DFT results

Q: What does GGA-PBEsol give for the (100) tetragonal U2Fe2Sn surface (space group P4/mbm) (3.6 Å film) (remark: doubtful)?
A: The magnetic moment per atom is 0.7 Bohr magnetons per atom.

Task: estimate the HSEsol result for tetragonal PrCoGe3 (space group I4mm).
Answer: magnetic moment per atom 0.4 Bohr magnetons per atom

Task: estimate the HSE result for Co2AgAl (space group P-6m2).
Answer: magnetic moment per atom 0.9 Bohr magnetons per atom

Task: estimate the HSE result for orthorhombic MnFe3Co2Ni4 (space group Pmm2) (remark: doubtful: it relaxed to a cell whose proportions differ from the given one's by over 8%).
Answer: magnetic moment per atom 2.1 Bohr magnetons per atom